At the r2SCAN level, YGeTe (P4/nmm) shows a net magnetic moment μ of 0.00 μB/atom.

According to PBEsol, B2HfO6Sr (R-3) has a PBEsol (∂P/∂T)_V at room temperature of 1.50 MPa/K.

At the r2SCAN level, NaO6UV (P3) shows a formation energy from the elements of -2.73 eV/atom.

According to r2SCAN, ordered CoSe0.75S1.25 (R3) has an average volume per atom of 15.2 Å³ per atom.